Simulation summary

## trigonal TiSi₂TaC₄ (space group P3m1, #156)
PBE results
lattice constant a: 3.206 Å
lattice constant c: 10.91 Å

## Ga4AlSb5 (space group Imm2), (100) surface, 6.6 Å film
LDA results
remark: doubtful: the gap is so narrow that the bands may be crossed or inverted
calculated band gap: 0.08 eV
measured: Al0.2Ga0.8Sb (alloy, F-43m): band gap = 0.94 eV (300 K, cast ingot, p-type 8.6e17 to 2.8e18 cm-3, optical)

## CoNiSi4 (space group R-3m), neutral Si-on-Ni antisite, 24-atom cell, from the pure elements
PBEsol results
formation energy: 3.13 eV

## wurtzite AlN (space group P6₃mc, #186), (10-10) surface, 8.1-Å-thick slab
PBE results
electron affinity: 3.10 eV
measured: AlN (P63mc): electron affinity = 1.9 eV

## rhombohedral indium gallium selenide InGaSe₂ (space group R3m, #160)
PET-OMAD-S+D3(BJ) (machine-learned potential) results
bulk modulus: 36 GPa

## trigonal indium aluminum nitride InAlN₂ (space group P3m1, #156)
PBE results
calculated widest gap near the Fermi level: 0.980 eV
calculated gap between filled and empty levels: 0.980 eV
measured: Al0.5In0.5N (alloy, wurtzite, P63mc): optical gap = 2.56 eV (film, sputtered on sapphire, degenerate n-type 10^20-10^21 cm-3, Burstein-Moss shifted)

## L10 PtPd (space group P4/mmm, #123)
PBEsol results
formation energy: -0.03 eV/atom

## trigonal indium gallium aluminum nitride In₃Ga₂Al₃N₈ (space group P3m1, #156)
PBE+D4 results
calculated widest gap near the Fermi level: 0.553 eV
calculated gap between filled and empty levels: 0.553 eV

## Ga7AlP3As5 (space group Pm)
PBEsol results
lattice constant a: 6.831 Å
lattice constant b: 3.946 Å
lattice constant c: 13.08 Å
β of the conventional cell: 100.1 °

## monoclinic Pb₆S₅Se (space group C2/m, #12), (1 0 0) surface, 19.2-Å-thick slab
LAK results
remark: doubtful: it includes the strain energy of another functional's geometry
surface energy: 0.39 J/m2

## orthorhombic Ge₂SiC (space group Pmn2₁, #31), neutral Va_C, 32-atom host supercell
LDA results
density of states within about 0.4 eV of the Fermi level: 0.293 states/eV per atom

## orthorhombic SnSiO₄ (space group C222₁, #20), neutral Cuᵢ, supercell size: 24 atoms, reference: pure elements
PBEsol+D3(BJ) results
remark: doubtful: it includes the strain energy of another functional's geometry
formation energy: 1.82 eV

## hexagonal tungsten phosphide WP (space group P-6m2, #187), neutral Va_W, tungsten-rich, 36 atoms/cell
PET-OMat-S (machine-learned potential) results
formation energy: 1.27 eV

## hexagonal titanium molybdenum nitride TiMoN₂ (space group P-6m2, #187), (11-20) surface, 8.6-Å-thick slab
PET-OMAD-S (machine-learned potential) results
surface energy: 2.28 J/m2

## trigonal Ni-In compound Ni₂In₃ (space group P-3m1, #164), Cd_In (6-fold site), 1 out of 18
PBE results
density of states within about 0.4 eV of the Fermi level: 0.381 states/eV per atom

## orthorhombic yttrium scandium indium nitride YScInN₃ (space group Imm2, #44), (0 1 0) surface, 4.7-Å-thick slab
HSE03 results
calculated smallest direct gap: 2.394 eV